Computed values

When sigma-9 (114)[1-10] symmetric tilt grain boundary in bcc Mo containing C (solute in its most stable interstitial site, area per solute 0.84 nm²) is calculated with r²SCAN (remark: this method missed its lab check), the segregation energy relative to an interstitial site in bulk Mo (negative = favorable segregation) is -2.74 eV. When Ta on Hf's site in monoclinic HfO2 (P21/c) (charge 0, spin 1/2, about C1 symmetry, nucleus: Ta with 7 O at 2.01 to 2.22 Å, part of the defect and with the most spin) is calculated with PBEsol on HSE06 geometries (remark: transition-metal guests' couplings missed their lab check; the orbital term is left out, and may be large; the isotropic part lacks core polarization), the anisotropic hf constant b(¹⁸¹Ta) (defined by A∥ = a + 2b) is 62.6 MHz. When an In atom (bonded to 5 O; to 4 O without the defect; 3.37 Å from the defect) at interstitial H (charge -1; as a hydroxyl; nearest metals In at 2.4 Å, Zn at 2.5 Å, In at 2.5 Å, In at 2.8 Å and In at 2.9 Å) in amorphous In-Ga-Zn oxide (In:Ga:Zn = 4:1:1) is calculated with r²SCAN (remark: such values missed their lab check, which had only other elements; a learned potential made the glass; metals trap two of the electrons, and in HSE06 such forms are almost never as stable as charge +1; includes a lasting rearrangement of the glass), the ¹¹⁵In C_Q is 134 MHz and the electric field gradient asymmetry parameter is 0.69. We ran LAK + defect scattering theory on Cl on Si's site in RuSi (Pm-3m) (remark: not checked against measurements; may not be converged with the cell's size) and found that its dρ_0/dc (c → 0) is 20.4 μΩ cm per at.%. When an isolated V⁰–Co⁰ atom pair (most stable electronic state found) is calculated with scalar-relativistic r2SCAN, the energy of the highest occupied orbital at an internuclear distance of 1.8 Å is -3.40 eV. We ran r²SCAN on an unsupported 1.09-nm-thick nanosheet with (110) faces, made of iridium (Ir) (Fm-3m) (slab of 8 atomic layers, ordered N adlayer (9.5 atoms/nm²) on the top surface, 300 K, transport along [1-10]) (remark: not checked against measurements; the adsorbed layer is unstable against desorbing as molecules) and found that its conductance per unit width in the ballistic limit is 20.3 G₀/nm, its Sharvin conductance per unit cross section GSh/A is 1.45 ×10¹⁵ S/m², its ratio of ballistic conductance per cross-sectional area to that of the bulk is 0.721 and its conductivity ratio σ/σ_bulk assuming equal, constant relaxation times is 0.478. We ran r2SCAN+rVV10 on an isolated slab with 5 metal-atom layers built from bulk P21/c ZrO2 in the (111) orientation (1 HF adsorbed on each surface per 49 Å² cell) (remark: not checked against measurements) and found that its tensile surface stress along the 7.33 Å in-plane lattice vector (compression negative) is 4.08 N/m, its surface stress perpendicular to the 7.33 Å cell edge (tensile positive) is 1.12 N/m and its unsigned shear surface stress along the cell's 7.33 Å side is 0.80 N/m. We ran rev-vdW-DF2//r2SCAN+rVV10 on HfCp(NMe2)3 adsorbed on hydroxylated wurtzite ZnO(10-10), with 3.0 terminal OH, 3.0 bridging OH and 3.0 H2O per nm² (non-dissociative adsorption, θ = 0.75 nm⁻²) (remark: not checked against measurements; at best metastable, as a reacted form is lower in r2SCAN+rVV10) and found that its energy of adsorption, negative when adsorption is favorable is -0.77 eV. We ran r2SCAN+rVV10 on the etch step (*Si)2(*SiH)SiF + HF(g) → (*Si)(*SiH)SiF2 + *SiH (HF breaking the Si-Si back bond; doped with As; As in place of a subsurface Si, two bonds from the site) on Si(100)-(2×1):H with one H per dimer atom (simulation box with 1.18 nm² in-plane area) (remark: not checked against measurements; a state is metallic, and so sensitive to the k-mesh; for very heavy doping, and the dopant's effect is uncertain by about 0.1 eV) and found that its ΔE_rxn from isolated reactants to product is -0.76 eV. When a shorted ferroelectric capacitor with P4mm KNbO3(001) meeting the terminal Ni plane of NiAl(001) at both interfaces (17 cation planes thick, ending in KO, CsCl-type NiAl strained to fit the film, abrupt single-domain model, at the interface that the polarization points away from) is calculated with r2SCAN+rVV10 (remark: not checked against measurements), the interlayer spacing between the last cation layer of the film and the first electrode layer is 2.33 angstrom, the buckling of the interfacial electrode plane is 0.34 angstrom, the areal Bader charge density of the nearer half of the electrode is 2.08 e/nm², the average Bader charge per O atom in the film's outermost O layer is -1.16 e and the furthest extent of the film's oxygen beyond its last cation layer towards the electrode is 0.34 angstrom. We ran rev-vdW-DF2 on a supported Sb_2 cluster on bare α-Al2O3(0001) (lowest-energy isomer identified, without surface reaction) (remark: the same calculation in r2SCAN+rVV10 missed its lab check; the flat form isn't level) and found that its Eb/n relative to isolated adatoms (positive = attractive) is 1.06 eV, its dissociation energy for loss of one atom as an isolated adatom is 2.11 eV and its cluster binding energy per atom with respect to atoms in vacuum (> 0 if bound) is 2.29 eV. When HNEtMe adsorbed on α-cristobalite SiO2(101) with 4.9 single silanols per nm² (coverage 0.61 per nm², intact) is calculated with r2SCAN+rVV10 (remark: at best metastable, as a reacted form is lower in r2SCAN+rVV10), the net charge of the adsorbed species by Bader partitioning is 0.14 e and the vacuum level shift upon adsorption is -0.50 eV. We ran r²SCAN on an In atom (bonded to 6 O; 4.00 Å from the defect) at interstitial H (charge -1; as a hydroxyl; nearest metals In at 2.4 Å, In at 2.7 Å, In at 2.7 Å, In at 2.7 Å and In at 2.8 Å) in amorphous ternary oxide containing indium and zinc in a mole ratio of 5 to 1 (remark: not checked against measurements; a learned potential made the glass; it may ionize in a larger cell; metals trap two of the electrons, and in HSE06 such forms are almost never as stable as charge +1; without the cell's charged background, about 0.2 eV higher per unit of positive charge; with the core hole its sign may differ) and found that its initial-state In 1s binding energy relative to the average for indium in the defect-free film is -0.34 eV and its initial-state indium 1s core-electron binding energy minus that of the same atom without the defect is 0.03 eV. We ran binary-encounter-Bethe (BEB) theory on Hartree-Fock orbitals with an ωB97M-V threshold on gaseous OsO2Cl (name: chlorodioxoosmium) (remark: not checked against measurements; Hartree-Fock's electronic state may differ from DFT's) and found that its total ionization cross section at an incident electron energy of 100 eV is 9.25 Å², its total ionization cross section at an incident electron energy of 200 eV is 7.81 Å², its total ionization cross section at an incident electron energy of 500 eV is 4.83 Å² and its total ionization cross section at an incident electron energy of 1000 eV is 2.99 Å². When H3O⁺-promoted hydrolysis of the Si–O bond in the Zr silicate model cluster Si(OH)3-OZr(OH)3 in water (with 3 extra explicit water molecules and 1 M etchant, via an associative route) is calculated with LC-ωPBE-D3(BJ)/SMD//B3LYP-D4 (remark: this method missed its lab check; in ωB97M-V/SMD it lies below a neighboring minimum, so is no barrier from that side; includes the metal's uptake of water; the metal may hold too few waters; forms with a further bridge, which can be much lower, were left out), the relative Gibbs energy of TS2 (hydrogen transfer, 25 °C, separated reactants as zero) is 10.3 kJ mol⁻¹. When a normal near-interface Si-Si bond with Cl introduced at the site in model 2 of the SiO2/Si(001) stack (z = 1.9 Å into Si, with z = 0 at interface 1) is calculated with TASK (remark: one site in one model; a metastable level in HSE06; the defect moves or rebonds away from this site; includes a wider rearrangement of the stack; a lower state of another sort isn't counted; the same calculation in HSE06 missed its lab check), the energy of the +1/0 charge transition level above the valence-band maximum of silicon is 0.81 eV.